DFT results

Within r2SCAN+U+rVV10, FeRhO2(SO4) (P2/c, no. 13) is found to have a maximum local moment m_max of 3.96 Bohr magnetons, a magnetisation μ0M of 0.00 T, a magnitude of the spin polarisation P at the Fermi energy of 0.00 % and an energy of the lowest non-ferromagnetic order relative to the ferromagnetic state of -132 meV per magnetic atom.